We ran r²SCAN on the 119Sn Mössbauer spectrum of tetragonal Ti$_{2}$PdSn (I4/mmm) and found that its isomer shift against CaSnO3 or SnO2 (Sn) is 1.55 mm/s, its quadrupole splitting (Sn) is 1.00 mm/s, its field gradient Vzz (Sn) is -12.0 ×10²¹ V/m² and its field gradient's asymmetry (Sn) is 0.00.

We ran r²SCAN on the 119Sn Mössbauer spectrum of orthorhombic Y$_{12}$Cu$_{5}$Sn (Immm) and found that its isomer shift against CaSnO3 or SnO2 (Sn) is 1.67 mm/s, its quadrupole splitting (Sn) is -0.45 mm/s, its field gradient Vzz (Sn) is 5.02 ×10²¹ V/m² and its field gradient's asymmetry (Sn) is 0.74.

We ran r²SCAN on the 119Sn Mössbauer spectrum of cubic Ba$_{2}$HfSnO$_{6}$ (Fm$\bar{3}$m) and found that its isomer shift against CaSnO3 or SnO2 (Sn) is 0.04 mm/s and its quadrupole splitting (Sn) is 0.00 mm/s.

When the 119Sn Mössbauer spectrum of monoclinic SnSbF$_{5}$ (Cc) is calculated with r²SCAN, the isomer shift against CaSnO3 or SnO2 (Sn) is 3.57 mm/s, the quadrupole splitting (Sn) is 1.49 mm/s, the field gradient Vzz (Sn) is -17.8 ×10²¹ V/m² and the field gradient's asymmetry (Sn) is 0.27.

When the 119Sn Mössbauer spectrum of Au3Ga2Sn (Pmma) is calculated with r²SCAN, the isomer shift against CaSnO3 or SnO2 (Sn) is 2.69 mm/s, the quadrupole splitting (Sn) is -0.61 mm/s, the field gradient Vzz (Sn) is 7.28 ×10²¹ V/m² and the field gradient's asymmetry (Sn) is 0.24.

We ran r²SCAN on the 119Sn Mössbauer spectrum of Mg2Co5SnB2 (P4/mbm) and found that its isomer shift against CaSnO3 or SnO2 (Sn) is 1.38 mm/s, its quadrupole splitting (Sn) is -0.96 mm/s and its field gradient Vzz (Sn) is 11.6 ×10²¹ V/m².

When the 119Sn Mössbauer spectrum of orthorhombic Y$_{2}$Ga$_{2}$Sn (Cmmm) is calculated with r²SCAN, the isomer shift against CaSnO3 or SnO2 (Sn) is 1.85 mm/s, the quadrupole splitting (Sn) is -0.90 mm/s, the field gradient Vzz (Sn) is 10.2 ×10²¹ V/m² and the field gradient's asymmetry (Sn) is 0.63.

We ran r²SCAN on the 119Sn Mössbauer spectrum of ZrPd8Sn2 (C2/m) and found that its isomer shift against CaSnO3 or SnO2 (Sn) is 1.60 mm/s, its quadrupole splitting (Sn) is -0.91 mm/s, its field gradient Vzz (Sn) is 9.88 ×10²¹ V/m² and its field gradient's asymmetry (Sn) is 0.82.

When the 119Sn Mössbauer spectrum of monoclinic Sr$_{2}$Pd$_{3}$Sn$_{2}$ (C2/m) is calculated with r²SCAN, the isomer shift against CaSnO3 or SnO2 (Sn) is 1.82 mm/s, the quadrupole splitting (Sn) is 0.55 mm/s, the field gradient Vzz (Sn) is -6.45 ×10²¹ V/m² and the field gradient's asymmetry (Sn) is 0.34.

We ran r²SCAN on the 119Sn Mössbauer spectrum of cubic Zr$_{6}$SnTe (Pm$\bar{3}$) and found that its isomer shift against CaSnO3 or SnO2 (Sn) is 1.47 mm/s and its quadrupole splitting (Sn) is 0.00 mm/s.

We ran r²SCAN on the 119Sn Mössbauer spectrum of tetragonal Mg$_{6}$In$_{2}$Sn (P4$_{2}$/mnm) and found that its isomer shift against CaSnO3 or SnO2 (Sn) is 2.39 mm/s, its quadrupole splitting (Sn) is 0.94 mm/s, its field gradient Vzz (Sn) is -10.8 ×10²¹ V/m² and its field gradient's asymmetry (Sn) is 0.52.

We ran r²SCAN on the 119Sn Mössbauer spectrum of tetragonal La$_{2}$Zn$_{2}$Sn (P4/mbm) and found that its isomer shift against CaSnO3 or SnO2 (Sn) is 1.78 mm/s, its quadrupole splitting (Sn) is 0.87 mm/s, its field gradient Vzz (Sn) is -10.5 ×10²¹ V/m² and its field gradient's asymmetry (Sn) is 0.00.

When the 119Sn Mössbauer spectrum of HfNb2Sn (P4/mmm) is calculated with r²SCAN, the isomer shift against CaSnO3 or SnO2 (Sn) is 1.42 mm/s, the quadrupole splitting (Sn) is -0.26 mm/s, the field gradient Vzz (Sn) is 3.10 ×10²¹ V/m² and the field gradient's asymmetry (Sn) is 0.00.

When the 119Sn Mössbauer spectrum of trigonal FeAuSn$_{2}$ (P$\bar{3}$m1) is calculated with r²SCAN, the isomer shift against CaSnO3 or SnO2 (Sn) is 1.99 mm/s, the quadrupole splitting (Sn) is -0.83 mm/s, the field gradient Vzz (Sn) is 10.0 ×10²¹ V/m² and the field gradient's asymmetry (Sn) is 0.10.

When the 119Sn Mössbauer spectrum of tetragonal Ag$_{9}$Al$_{2}$Sn (P4/mmm) is calculated with r²SCAN, the isomer shift against CaSnO3 or SnO2 (Sn) is 2.09 mm/s, the quadrupole splitting (Sn) is -0.17 mm/s, the field gradient Vzz (Sn) is 2.08 ×10²¹ V/m² and the field gradient's asymmetry (Sn) is 0.00.

We ran r²SCAN on the 119Sn Mössbauer spectrum of trigonal BiSnTaO$_{6}$ (P$\bar{3}$1c) and found that its isomer shift against CaSnO3 or SnO2 (Sn) is 0.10 mm/s, its quadrupole splitting (Sn) is -0.30 mm/s, its field gradient Vzz (Sn) is 3.57 ×10²¹ V/m² and its field gradient's asymmetry (Sn) is 0.00.

We ran r²SCAN on the 119Sn Mössbauer spectrum of tetragonal LaZrSn (I4/mmm) and found that its isomer shift against CaSnO3 or SnO2 (Sn) is 1.78 mm/s, its quadrupole splitting (Sn) is 0.09 mm/s, its field gradient Vzz (Sn) is -1.09 ×10²¹ V/m² and its field gradient's asymmetry (Sn) is 0.00.

When the 119Sn Mössbauer spectrum of YPd3Sn2 (P63/mmc) is calculated with r²SCAN, the isomer shift against CaSnO3 or SnO2 (Sn) is 1.72 mm/s, the quadrupole splitting (Sn) is -0.71 mm/s, the field gradient Vzz (Sn) is 8.55 ×10²¹ V/m² and the field gradient's asymmetry (Sn) is 0.00.

We ran r²SCAN on the 119Sn Mössbauer spectrum of monoclinic SrPd$_{2}$InSn (P2$_{1}$/m) and found that its isomer shift against CaSnO3 or SnO2 (Sn) is 1.82 mm/s, its quadrupole splitting (Sn) is 0.32 mm/s, its field gradient Vzz (Sn) is -3.39 ×10²¹ V/m² and its field gradient's asymmetry (Sn) is 0.89.

When the 119Sn Mössbauer spectrum of monoclinic InSnF$_{3}$ (P2$_{1}$/m) is calculated with r²SCAN+rVV10, the isomer shift against CaSnO3 or SnO2 (Sn) is 3.13 mm/s, the quadrupole splitting (Sn) is 2.05 mm/s, the field gradient Vzz (Sn) is -24.7 ×10²¹ V/m² and the field gradient's asymmetry (Sn) is 0.03.

When the 119Sn Mössbauer spectrum of hexagonal La$_{5}$Sn$_{3}$Cl (P6$_{3}$/mcm) is calculated with r²SCAN, the isomer shift against CaSnO3 or SnO2 (Sn) is 1.87 mm/s, the quadrupole splitting (Sn) is -0.75 mm/s, the field gradient Vzz (Sn) is 9.02 ×10²¹ V/m² and the field gradient's asymmetry (Sn) is 0.12.

When the 119Sn Mössbauer spectrum of cubic Ba$_{2}$ScSnO$_{6}$ (Fm$\bar{3}$m) is calculated with r²SCAN, the isomer shift against CaSnO3 or SnO2 (Sn) is 0.07 mm/s and the quadrupole splitting (Sn) is 0.00 mm/s.

When the 119Sn Mössbauer spectrum of triclinic C$_{14}$H$_{14}$Sn (P$\bar{1}$) is calculated with r²SCAN+rVV10, the isomer shift against CaSnO3 or SnO2 (Sn) is 1.23 mm/s, the quadrupole splitting (Sn) is -0.68 mm/s, the field gradient Vzz (Sn) is 7.90 ×10²¹ V/m² and the field gradient's asymmetry (Sn) is 0.51.

When the 119Sn Mössbauer spectrum of tetragonal Hg$_{2}$SnSiAs$_{4}$ (I$\bar{4}$) is calculated with r²SCAN+rVV10, the isomer shift against CaSnO3 or SnO2 (Sn) is 1.88 mm/s, the quadrupole splitting (Sn) is 0.08 mm/s, the field gradient Vzz (Sn) is -0.92 ×10²¹ V/m² and the field gradient's asymmetry (Sn) is 0.00.

When the 119Sn Mössbauer spectrum of monoclinic La$_{6}$SnSb$_{2}$Te$_{3}$ (C2/m) is calculated with r²SCAN+rVV10, the isomer shift against CaSnO3 or SnO2 (Sn) is 1.97 mm/s, the quadrupole splitting (Sn) is -0.12 mm/s, the field gradient Vzz (Sn) is 1.31 ×10²¹ V/m² and the field gradient's asymmetry (Sn) is 0.69.

When the 119Sn Mössbauer spectrum of tetragonal NiCuSn$_{4}$ (P4/mmm) is calculated with r²SCAN, the isomer shift against CaSnO3 or SnO2 (Sn) is 2.21 mm/s, the quadrupole splitting (Sn) is 0.35 mm/s, the field gradient Vzz (Sn) is 3.64 ×10²¹ V/m² and the field gradient's asymmetry (Sn) is 0.98.

We ran r²SCAN on the 119Sn Mössbauer spectrum of monoclinic SrAg$_{2}$SnF$_{8}$ (P2/m) and found that its isomer shift against CaSnO3 or SnO2 (Sn) is -0.21 mm/s, its quadrupole splitting (Sn) is -0.99 mm/s, its field gradient Vzz (Sn) is 11.9 ×10²¹ V/m² and its field gradient's asymmetry (Sn) is 0.17.

We ran r²SCAN on the 119Sn Mössbauer spectrum of half-Heusler TiPtSn and found that its isomer shift against CaSnO3 or SnO2 (Sn) is 1.45 mm/s and its quadrupole splitting (Sn) is 0.00 mm/s.

When the 119Sn Mössbauer spectrum of tetragonal Hf$_{3}$Pt$_{12}$Sn (P4/mmm) is calculated with r²SCAN, the isomer shift against CaSnO3 or SnO2 (Sn) is 1.45 mm/s, the quadrupole splitting (Sn) is -0.21 mm/s, the field gradient Vzz (Sn) is 2.52 ×10²¹ V/m² and the field gradient's asymmetry (Sn) is 0.00.

When the 119Sn Mössbauer spectrum of orthorhombic NpNiSn (Pnma) is calculated with r²SCAN, the isomer shift against CaSnO3 or SnO2 (Sn) is 1.69 mm/s, the quadrupole splitting (Sn) is 0.33 mm/s, the field gradient Vzz (Sn) is -3.79 ×10²¹ V/m² and the field gradient's asymmetry (Sn) is 0.61.

When the 119Sn Mössbauer spectrum of Ba2SrSnN (P4/mmm) is calculated with r²SCAN+rVV10, the isomer shift against CaSnO3 or SnO2 (Sn) is 1.97 mm/s, the quadrupole splitting (Sn) is -0.59 mm/s, the field gradient Vzz (Sn) is 6.97 ×10²¹ V/m² and the field gradient's asymmetry (Sn) is 0.33.

We ran r²SCAN on the 119Sn Mössbauer spectrum of Sr2Rh3Sn4 (Fmmm) and found that its isomer shift against CaSnO3 or SnO2 (Sn) is 2.10 mm/s, its quadrupole splitting (Sn) is 1.32 mm/s, its field gradient Vzz (Sn) is -15.8 ×10²¹ V/m² and its field gradient's asymmetry (Sn) is 0.25.